Within HSE06+D3(BJ), rhombohedral Bi2Te3 (space group R-3m) (at 4.5 GPa) is found to have a computed minimum direct energy gap of 0.579 eV. When Bi2Te3 (R-3m) at ambient pressure is measured, the smallest direct gap is 0.18 eV.
Within hybrid DFT (HSE06), LiAuAs2 (space group C2/m) (at the lattice parameters of LiAuP2) is found to have a computed minimum direct energy gap of 1.070 eV.
MgHg2Zn2Te5 (space group R3m) was studied in PBE0-1/3, where its computed minimum direct energy gap equals 2.214 eV.
Within evGW@r2SCAN, SrMg3SnN4 (space group Cm) (ε_biax = +1.5% in the (001) plane) is found to have a computed minimum direct energy gap of 2.518 eV.
MgSnPSb (space group I2_12_12_1) (at the lattice parameters of MgSnPAs) was studied in hybrid DFT (HSE06), where its computed minimum direct energy gap equals 1.174 eV.
Cu2SnS3 (space group Imm2) (+2% (001) biaxial strain, out-of-plane dimension fixed) was studied in HISS (remark: doubtful), where its computed minimum direct energy gap equals 1.068 eV.
Within LAK, Ga6P2As3Sb (space group P-4m2) (ε_biax = +1% in the (001) plane) is found to have a computed minimum direct energy gap of 1.198 eV.
RbZn2BO3Cl2 (space group R32) (pressurized to 3 GPa) was studied in DFT (r2SCAN), where its computed minimum direct energy gap equals 4.849 eV.